Calculated properties

Within r2SCAN+rVV10//rev-vdW-DF2, acac(ads) + CH3OH(ads) → Hacac(ads) + CH3O(ads) on Mo(111) (Hacac: acetylacetone (enol), acac: acetylacetonate) (remark: not checked against measurements) is found to have a ΔE_rxn (species adsorbed separately) of -0.08 eV.